DFT results

pyrite-type ZnS2 was studied in r²SCAN, where its formation energy equals -0.51 eV per atom.